W (110), bare, reaction [C6H4N3]H* + Hf(NMe2)4 → [C6H4N3]Hf(NMe2)3* + HNMe2 (Hf(NMe2)4 = tetrakis(dimethylamido)hafnium) at a full inhibitor layer of benzotriazole (bound by benzotriazole → C6H5N3*; 2.0 per nm²), supercell area of 1.48 nm² | r2SCAN+rVV10 | d_short(H-N) of the reacting pairs at the TS: 1.22 Å | longer of the two H-N distances involved in the reaction at the transition state: 1.39 Å | d_short(Hf-N) of the reacting pairs at the TS: 2.14 Å | longer of the two Hf-N distances involved in the reaction at the transition state: 3.72 Å
amorphous SiO2 with 4.1 OH per nm², reaction O-H* + Hf(NMe2)4 → O-Hf(NMe2)3* + HNMe2 (Hf(NMe2)4 = tetrakis(dimethylamido)hafnium) at a full inhibitor layer of 1,2,4-triazole (bound by triazole + OH* → C2H2N3* + H2O; 3.4 per nm²), 1.45 nm² cell | r2SCAN+rVV10 (remark: an unconfirmed saddle; one patch of a glass that a learned potential made; the slab has a lower form) | reacting H-N distance at the transition state: 2.24 Å | reacting Hf-O distance at the transition state: 3.86 Å | reacting O-H distance at the transition state: 0.98 Å | reacting Hf-N distance at the transition state: 2.17 Å
amorphous Si₃N₄ film surface with NH₂ and NH site densities of 4.3 and 4.3 nm⁻², respectively, reaction N-H* + HfCp(NMe2)3 → N-Hf(C5H5)(NMe2)2* + HNMe2 (HfCp(NMe2)3 = (cyclopentadienyl)tris(dimethylamido)hafnium) at a full inhibitor layer of CF3COOH (bound by CF3COOH + NH2* → C2O2F3* + NH3; 3.4 per nm²), less one molecule per cell,, supercell area of 1.16 nm² | r2SCAN+rVV10 (remark: an unconfirmed saddle; one patch of a glass that a learned potential made; the slab has a lower form) | d_short(H-N) of the reacting pairs at the TS: 1.02 Å | longer of the two H-N distances involved in the reaction at the transition state: 2.16 Å | d_short(Hf-N) of the reacting pairs at the TS: 2.27 Å | longer of the two Hf-N distances involved in the reaction at the transition state: 2.90 Å
amorphous InGaZnO4 with 6.9 OH per nm², reaction O-H* + Hf(NMe2)4 → O-Hf(NMe2)3* + HNMe2 (Hf(NMe2)4 = tetrakis(dimethylamido)hafnium) at a full inhibitor layer of aniline (bound by aniline + OH* → C6H6N* + H2O; 4.3 per nm²), 1.16 nm² cell | r2SCAN+rVV10 (remark: may be too low, as electrons probably enter the slab's coarsely sampled conduction band; one patch of a glass that a learned potential made; the slab has a lower form) | reacting H-N distance at the transition state: 1.33 Å | reacting Hf-O distance at the transition state: 2.14 Å | reacting O-H distance at the transition state: 1.18 Å | reacting Hf-N distance at the transition state: 2.39 Å